Calculated properties

a-HfAl2O5, reaction Al-O + H2 → Al-H + H-O of one molecule with one Al-O bond, for one representative 1.82 Å Al–O bond, attacked Al coordinated by 5 O, leaving O by 3 Al, at 98° and 132° to the breaking bond
functional: transition-state theory on r2SCAN+rVV10
remark: not checked against measurements; a learned potential made the glass; other bonds change too; may be several orders of magnitude too high; the search is unsure in glasses with a metal; the attacked bond doesn't fully break; no tunnelling or back reaction
log10 of the first-order rate constant in s⁻¹ at 25 °C for a molecule adjacent to the bond: -10.5
log₁₀ k_eff (effective rate per bond in s⁻¹, equilibrium with 1 bar gas, 25 °C): -38.7

migration of the F atom from a deeper site toward the Si-terminated (011) surface of PtSi, axes b < a < c, 1.3 F atoms/nm², from its most stable site up to 2.37 Å deep to that on the surface
functional: RPBE + harmonic transition-state theory on rescaled rev-vdW-DF2 geometries and vibrations
remark: not checked against measurements; the saddle leads to a state with a displaced host atom
log10 of the rate coefficient in 1/s at 200 °C: -0.2
log10 of the rate coefficient in 1/s at 300 °C: 2.0
log10 of the rate coefficient in 1/s at 400 °C: 3.6

nitrogen in-diffusion at Ru(10-10), N coverage 4.3 nm⁻² (3 per cell), least strongly bound atom, lowest-energy subsurface site at depth ≤ 2.15 Å → lowest-energy site at depth 2.15–4.3 Å, others stay on the surface
functional: rev-vdW-DF2 + harmonic transition-state theory
remark: not checked against measurements
log10 of the rate coefficient in 1/s at 200 °C: -10.6
log10 of the rate coefficient in 1/s at 300 °C: -6.5
log10 of the rate coefficient in 1/s at 400 °C: -3.6

outdiffusion of atomic nitrogen at the aluminum/ruthenium-terminated RuAl(110) surface, initial state: most stable site 2.15–4.3 Å deep, final state: most stable subsurface site down to 2.15 Å, moving atom: the most weakly adsorbed of 4 N per cell (5.3 nm⁻²), others remain adsorbed
functional: RPBE + harmonic transition-state theory on rescaled rev-vdW-DF2 geometries and vibrations
remark: not checked against measurements
log10 of the rate coefficient in 1/s at 200 °C: -5.7
log10 of the rate coefficient in 1/s at 300 °C: -2.4
log10 of the rate coefficient in 1/s at 400 °C: -0.1

outdiffusion of atomic fluorine at the silicon/titanium-terminated Ti5Si3(0001) surface, initial state: most stable site 2.15–4.3 Å deep, final state: most stable subsurface site down to 2.15 Å, moving atom: the most weakly adsorbed of 2 F per cell (4.2 nm⁻²), others remain adsorbed
functional: BEEF-vdW + harmonic transition-state theory on rescaled rev-vdW-DF2 geometries and vibrations
remark: not checked against measurements
log10 of the rate coefficient in 1/s at 200 °C: -11.0
log10 of the rate coefficient in 1/s at 300 °C: -6.9
log10 of the rate coefficient in 1/s at 400 °C: -4.0

fluorine outdiffusion at the molybdenum (111) surface, fluorine overlayer of 5.8 atoms/nm² (3 per cell), most loosely bound atom migrating from its most stable interstitial site in the top 2.15 Å to its most stable adsorption site, others left adsorbed
functional: r2SCAN+rVV10 + harmonic transition-state theory on rescaled rev-vdW-DF2 geometries and vibrations
remark: not checked against measurements; a lower route may have been missed
log10 of the rate coefficient in 1/s at 200 °C: 9.1
log10 of the rate coefficient in 1/s at 300 °C: 9.7
log10 of the rate coefficient in 1/s at 400 °C: 10.2

a-C:H network whose H atomic fraction is 36% (represented by C96H54), reaction C=C + NH3 → C(NH2)-CH of one molecule with one C=C bond, representative 1.32 Å C=C bond, attacked C with 3 C neighbours, partner C with 3 C neighbours at 116° and 126° to the double bond
functional: transition-state theory on r2SCAN+rVV10
remark: not checked against measurements; the glass is a bond-switching model; may be several orders of magnitude too high; no tunnelling or back reaction
log10 of the first-order rate constant in s⁻¹ at 25 °C for a molecule adjacent to the bond: -47.3
log₁₀ k_eff (effective rate per bond in s⁻¹, equilibrium with 1 bar gas, 25 °C): -47.4

a-ZnSnO3, reaction Zn-O + H2O → Zn-OH + H-O of one molecule with one Zn-O bond, one typical reaction site, bond length 1.99 Å, first shell of the attacked Zn: 4 O, of the leaving O: 4 Zn at 90°, 109° and 113° to the bond
functional: transition-state theory on r2SCAN+rVV10
remark: not checked against measurements; a learned potential made the glass; other bonds change too; the search is unsure in glasses with a metal; includes the molecule's move from another atom, where it may react more easily; rough, as the saddle's unstable mode wasn't resolved; no tunnelling or back reaction
log10 of the first-order rate constant in s⁻¹ at 400 °C for a molecule adjacent to the bond: -1.8
log10 of the first-order rate constant in s⁻¹ at 900 °C for a molecule adjacent to the bond: 4.5

Si28B6P4O75 model of BPSG with three B and two P for every 14 Si, reaction P=O + H2 → P(H)-OH of one molecule with one P=O bond, at one 1.45 Å P=O bond picked for a low product, with the attacked P bonded to 4 O, and the double-bonded O to 1 P
functional: transition-state theory on r2SCAN+rVV10
remark: not checked against measurements; the glass is a bond-switching model; other bonds change too; may be several orders of magnitude too high; no tunnelling or back reaction
log10 of the first-order rate constant in s⁻¹ at 25 °C for a molecule adjacent to the bond: -16.7
log₁₀ k_eff (effective rate per bond in s⁻¹, equilibrium with 1 bar gas, 25 °C): -29.6

boron ingress at the stepped (211) face of iridium, θ_B = 1.4 atoms/nm², lowest surface minimum → lowest subsurface minimum ≤ 2.15 Å deep
functional: RPBE + harmonic transition-state theory on rescaled rev-vdW-DF2 geometries and vibrations
remark: not checked against measurements; the saddle leads to a state with a displaced host atom
log10 of the rate coefficient in 1/s at 200 °C: -4.2
log10 of the rate coefficient in 1/s at 300 °C: -1.2
log10 of the rate coefficient in 1/s at 400 °C: 0.9

inward diffusion of O at the Al/Ni-terminated NiAl(110) surface, the most weakly bound atom of an adsorbed layer of 5.7 O atoms/nm² (4 per cell), with the others left on the surface, from its most stable site on the surface to that up to 2.15 Å deep
functional: BEEF-vdW + harmonic transition-state theory on rescaled rev-vdW-DF2 geometries and vibrations
remark: not checked against measurements; metastable, as a structure with another adatom moved lies lower; the saddle leads to a state with another adatom moved
log10 of the rate coefficient in 1/s at 200 °C: -7.0
log10 of the rate coefficient in 1/s at 300 °C: -3.5
log10 of the rate coefficient in 1/s at 400 °C: -1.1

O in-diffusion at the Si-terminated (021) surface of C49-TiSi2, axes a < c < b, 1.2 O atoms/nm², from its most stable site on the surface to that up to 2.37 Å deep
functional: RPBE + harmonic transition-state theory on rescaled rev-vdW-DF2 geometries and vibrations
remark: not checked against measurements; the real surface would probably be partly covered by its own adatoms; the saddle leads to a state with a displaced host atom
log10 of the rate coefficient in 1/s at 200 °C: -15.7
log10 of the rate coefficient in 1/s at 300 °C: -10.7
log10 of the rate coefficient in 1/s at 400 °C: -7.2